zinc telluride (space group P6$_{3}$mc, no. 186), point defect Ho$_\text{Zn}$, on the 2b lattice site, (x, y, z) = (1/3, 2/3, 0.38) | r²SCAN+rVV10 with HSE06 band edges (remark: 4f levels left out) | (+/-) transition level above the valence band 1.94 eV | (+/-) transition level below the conduction band 0.38 eV
calcium selenogallate (space group Fddd, no. 70), point defect V$_\text{Ga}$, 32h site at (0.08, 0.3, 0.25) | r²SCAN with HSE06 band edges (remark: further charges may be stable) | (2+/+) double donor level above the valence band 0.42 eV | (2+/+) double donor level below the conduction band 2.61 eV | (+/-) transition level above the valence band 1.16 eV | (+/-) transition level below the conduction band 1.88 eV | (2-/3-) triple acceptor level above the valence band 1.84 eV | (2-/3-) triple acceptor level below the conduction band 1.19 eV